First-principles data

At the r²SCAN level, Rb2Sc12Ge3S12 (C2/m) shows a calculated band gap of 0.00 eV.
At the GGA-PBEsol level, HfZrGe2O8 (I-4) shows a shear modulus of 93 GPa and a modulus of elasticity of 246 GPa.
According to r²SCAN, Ba6Y6CoPd24Zn8 (Pm-3m) has a shear modulus of 35 GPa and a modulus of elasticity of 91 GPa.
At the r²SCAN level, Fe3NiGe6 (P-4c2) shows a maximum local moment m_max of 1.83 μB, a saturation magnetic polarisation Js of 0.16 T and a magnitude of the spin polarization at the Fermi level of 99 %.
According to r²SCAN, Sc6Pd6CuAl16 (Fm-3m) (remark: the magnetic order is undecided) has a net magnetic moment μ of 0.10 Bohr magnetons per atom.
At the r²SCAN level, Bi6Sc5IrTe6O36 (P321) shows an E_f of -1.83 eV/atom.
At the r²SCAN level, Mg3WN4 (Pnma) shows a bulk elastic modulus of 120 GPa.
At the r²SCAN level, TiSi2As2SeS (Pnma) shows a bulk elastic modulus of 28 GPa.
According to HSE, InO(NO3) (Aem2) has a calculated band gap of 3.38 eV.
According to r²SCAN, a neutral O vacancy in HfVO3 (R-3) has a net moment change per monovacancy (ΔM_vac) of 0.00 μB.
At the r²SCAN level, a neutral Ni vacancy defect in Tm15Co20Ni13 (F-43m) (remark: 4f moments left out) shows a net moment change per monovacancy (ΔM_vac) of -0.32 μB.
At the r²SCAN level, GdZr6VO16 (P1) shows an E_f of -3.56 eV/atom.